Simulation summary

With HSE, we obtain for CdHgZn2Te4 (space group P3m1, #156) a lowest optical phonon frequency at Γ (imaginary shown as negative) of 22.78 1/cm. Calculations on CrTiCoSi (space group F-43m) (on the lattice of CrMnCoSi) with GGA-PBEsol yield a lowest optical phonon frequency at Γ (imaginary shown as negative) of 283.4 1/cm.